Calculated properties

- SiO2(101) (α-cristobalite, 4.9 Si–CH3 nm⁻²), C atom (in C4F6; bonded to 2 F and C, and to C of the surface) of reacted hexafluorobutadiene (turned into C5H3F6 (with CH3 from the slab, on Si)), θ = 0.61 nm⁻²: r2SCAN on r2SCAN+rVV10 geometries (remark: other products may be lower) ground-state Bader charge of C 1.11 e, net Bader charge of the core-ionized carbon atom, core-hole charge included 0.18 e, number of electrons gained by the adsorbate on core-hole formation from Bader analysis, which overestimates the charge transfer 0.62
- amorphous Al2O3 bearing 7.2 fluorine atoms per square nanometer, C atom (bonded to H, 2 C and Co; one of 5 alike) of intact adsorbed CoCp(CO)2, θ = 0.90 nm⁻²: r2SCAN on r2SCAN+rVV10 geometries (remark: one small patch, and a learned potential made the glass; the surface is metastable, as it has a lower form; a bond of the surface opens) ground-state Bader charge of C -0.14 e, net Bader charge of the core-ionized carbon atom, core-hole charge included -1.26 e, number of electrons gained by the adsorbate on core-hole formation from Bader analysis, which overestimates the charge transfer 0.06, CLS_max − CLS_min for C 1s over like atoms (initial state) 0.35 eV
- Ru(0001), with a full layer of H in fcc hollows, C atom (bonded to O, and to Ru of the surface) of intact adsorbed CO, coverage 0.99 per nm²: r2SCAN on r2SCAN+rVV10 geometries ground-state Bader charge of C 1.00 e, net Bader charge of the core-ionized carbon atom, core-hole charge included 0.32 e, number of electrons gained by the adsorbate on core-hole formation from Bader analysis, which overestimates the charge transfer 1.07
- bare Co(0001) surface, C atom (in C8H10O2Ru; bonded to 3 C and Ru; one of 2 alike) of the adsorbed product of the step Ru(dmbd)(CO)3 → Ru(dmbd)(CO)2* + CO* (dmbd = 2,3-dimethylbutadiene), θ = 1.19 nm⁻²: r2SCAN on r2SCAN+rVV10 geometries (remark: the product may have lower forms) ground-state Bader charge of C -0.11 e
- pristine CoSi2(111) terminated by a complete Si–Co–Si triple layer, C atom (bonded to H and 2 C; one of 2 alike) of intact adsorbed pyrrole, θ = 0.91 nm⁻²: r2SCAN on r2SCAN+rVV10 geometries ground-state Bader charge of C 0.08 e, net Bader charge of the core-ionized carbon atom, core-hole charge included -1.24 e, number of electrons gained by the adsorbate on core-hole formation from Bader analysis, which overestimates the charge transfer 0.63, CLS_max − CLS_min for C 1s over like atoms (initial state) 0.30 eV
- Mo(110) with one threefold-site O atom per two top-layer Mo atoms (2×1 periodicity), C atom (in C2H6Ga; bonded to 3 H and Ga; one of 2 alike) of reacted GaMe3 (split into C2H6Ga (on O) and CH3 (on Mo)), θ = 0.89 nm⁻²: r2SCAN on r2SCAN+rVV10 geometries (remark: other products may be lower) ground-state Bader charge of C -0.41 e, net Bader charge of the core-ionized carbon atom, core-hole charge included -1.25 e, number of electrons gained by the adsorbate on core-hole formation from Bader analysis, which overestimates the charge transfer 0.32
- fully H-covered Si(111) (one terminal H per top Si), C atom (in C9H24HfN3; bonded to 3 H and N; one of 3 alike) of the adsorbed product of the step Si-H* + Hf(NEtMe)4 → Si-Hf(NEtMe)3* + HNEtMe, θ = 0.87 nm⁻²: r2SCAN on r2SCAN+rVV10 geometries (remark: the product may have lower forms) ground-state Bader charge of C 0.43 e, net Bader charge of the core-ionized carbon atom, core-hole charge included -0.76 e, number of electrons gained by the adsorbate on core-hole formation from Bader analysis, which overestimates the charge transfer 0.16
- 4H-SiC, interstitial Ta atom (Ta_i), 4H host, defect charge +3: r2SCAN meta-GGA Bader charge of one C atom 1.9 Å from the defect center -2.19 e, ⟨q_Bader⟩ over 2 C atoms at 2.2 Å from the defect centre -2.56 e, Bader charge of one Si atom 2.3 Å from the defect center 2.34 e, ⟨q_Bader⟩ over 2 C atoms at 2.3 Å from the defect centre -2.62 e, ⟨q_Bader⟩ over 2 Si atoms at 2.4 Å from the defect centre 2.62 e, ⟨q_Bader⟩ over 2 Si atoms at 2.5 Å from the defect centre 2.66 e
- TiN(111) covered by 2/3 ML O + 1/3 ML OH, both on the N sites that continue the bulk lattice, C atom (in C3H9Si; bonded to 3 H and Si; one of 3 alike) of the adsorbed product of the step O-H* + SiMe3(NMe2) → O-SiMe3* + HNMe2, θ = 1.08 nm⁻²: r2SCAN on r2SCAN+rVV10 geometries (remark: an idealized termination; the product may have lower forms) ground-state Bader charge of C -0.75 e
- gaseous triethoxyarsine (As(OEt)3), C atom (bonded to 3 H and C; one of 3 alike), molecule in vacuo: r2SCAN on r2SCAN+rVV10 geometries ground-state Bader charge of C 0.05 e, net Bader charge of the core-ionized carbon atom, core-hole charge included -1.15 e, CLS_max − CLS_min for C 1s over like atoms (initial state) 0.32 eV
- β-Si3N4, C–vacancy defect pair (C_N–V_N), charge 0, on the N site with 3 Si at 1.73 Å and the N site with 3 Si at 1.73 to 1.74 Å, atom: C with 3 Si at 1.68 to 1.77 Å, part of the defect: r2SCAN meta-GGA ground-state Bader charge of C -2.70 e
- amorphous HfO2 with 6.7 OH per nm², C atom (in C5H9O2; bonded to 2 O and C) of reacted tBuCOOH (split into C5H9O2 (on Hf) and H (on O)), coverage 0.84 per nm²: r2SCAN on r2SCAN+rVV10 geometries (remark: one small patch, and a learned potential made the glass; other products may be lower) ground-state Bader charge of C 1.62 e
- bare Rh(111) surface, C atom (in CH3; bonded to 3 H, and to 2 Rh of the surface) of reacted AlMe2Cl (split into CH3AlCl (on Rh) and CH3 (on Rh)), θ = 1.01 nm⁻²: r2SCAN on r2SCAN+rVV10 geometries (remark: other products may be lower) ground-state Bader charge of C -0.34 e, net Bader charge of the core-ionized carbon atom, core-hole charge included -1.10 e, number of electrons gained by the adsorbate on core-hole formation from Bader analysis, which overestimates the charge transfer 0.75
- bare Ir(111) surface, C atom (bonded to O and 2 C) of intact adsorbed acetone, θ = 0.98 nm⁻²: r2SCAN on r2SCAN+rVV10 geometries ground-state Bader charge of C 0.88 e, net Bader charge of the core-ionized carbon atom, core-hole charge included -0.22 e, number of electrons gained by the adsorbate on core-hole formation from Bader analysis, which overestimates the charge transfer 1.00
- beta-Ga2O3 (C2/m), C–F defect pair (C_O–F_O), charge +1, on the O site with 3 Ga at 1.84 to 1.94 Å, atom: C with 1 O at 1.62 Å and 3 Ga at 1.93 to 1.95 Å, part of the defect: r2SCAN meta-GGA ground-state Bader charge of C -0.77 e
- bare NiAl(110), C atom (bonded to 3 H and N; one of 3 alike) of intact adsorbed AlH3(NMe3), coverage 1.08 per nm²: r2SCAN on r2SCAN+rVV10 geometries (remark: the hole is probably overscreened in this small cell; a charge-transfer final state, so the main line may lie higher) net Bader charge of the core-ionized carbon atom, core-hole charge included -0.84 e, number of electrons gained by the adsorbate on core-hole formation from Bader analysis, which overestimates the charge transfer 0.57
- amorphous InGaZnO4 surface with OH at an areal density of 6.9 nm⁻², C atom (in C6H18N3Ti; bonded to 3 H and N; one of 6 alike) of the adsorbed product of the step O-H* + Ti(NMe2)4 → O-Ti(NMe2)3* + HNMe2, θ = 0.86 nm⁻²: r2SCAN on r2SCAN+rVV10 geometries (remark: one small patch, and a learned potential made the glass; the surface is metastable, as it has a lower form; the product may have lower forms) ground-state Bader charge of C 0.38 e, net Bader charge of the core-ionized carbon atom, core-hole charge included -0.75 e, number of electrons gained by the adsorbate on core-hole formation from Bader analysis, which overestimates the charge transfer 0.15, CLS_max − CLS_min for C 1s over like atoms (initial state) 0.48 eV
- bare RuAl(110) surface, C atom (bonded to 2 H, C and Ga, and to Ru of the surface) of intact adsorbed GaEt3, θ = 1.00 nm⁻²: r2SCAN on r2SCAN+rVV10 geometries (remark: partly dissociated, with a bond stretched by over 18%; at best metastable, as a reacted form is lower) ground-state Bader charge of C -0.41 e, net Bader charge of the core-ionized carbon atom, core-hole charge included -1.17 e, number of electrons gained by the adsorbate on core-hole formation from Bader analysis, which overestimates the charge transfer 0.58
- gaseous 1-isopropylcyclopentadiene (iPrCpH), C atom (bonded to H and 2 C; C-C 1.35 to 1.50 Å), molecule in vacuo: r2SCAN on r2SCAN+rVV10 geometries ground-state Bader charge of C -0.04 e, net Bader charge of the core-ionized carbon atom, core-hole charge included -1.20 e
- bare W(110) surface, C atom (bonded to 2 H, C and Ru; one of 2 alike) of intact adsorbed tricarbonyl(2,3-dimethylbutadiene)ruthenium, θ = 0.88 nm⁻²: r2SCAN on r2SCAN+rVV10 geometries (remark: at best metastable, as a reacted form is lower) ground-state Bader charge of C -0.17 e, net Bader charge of the core-ionized carbon atom, core-hole charge included -1.20 e, number of electrons gained by the adsorbate on core-hole formation from Bader analysis, which overestimates the charge transfer 0.81, CLS_max − CLS_min for C 1s over like atoms (initial state) 0.07 eV
- clean (100) facet of the cubic polymorph of TaN (distorted structure), C atom (bonded to 2 O and C, and to N of the surface) of intact adsorbed acetic acid, θ = 0.65 nm⁻²: r2SCAN on r2SCAN+rVV10 geometries (remark: the thin slab distorts; the surface is metastable, as it has a lower form; at best metastable, as a reacted form is lower) ground-state Bader charge of C 1.31 e, net Bader charge of the core-ionized carbon atom, core-hole charge included 0.16 e, number of electrons gained by the adsorbate on core-hole formation from Bader analysis, which overestimates the charge transfer 0.98